HSE06+TS (on r²SCAN+rVV10's structures) gives AlGeTe in R-3m (scheme: MBD-FI, parts: layers) an exfoliation energy in HSE06+TS of 18.9 meV/Å².
r2SCAN predicts that the (21-30) surface of ZrNb3N4 in P-6m2 has a surface energy of 2.7 J/m².
r²SCAN+rVV10 gives monoclinic In7SbSe20(100) in Cm a surface energy of 0.2 J/m².
r²SCAN+rVV10 gives trigonal ZnB2C8N8 in P-3m1 a volume of 15 Å³ per atom.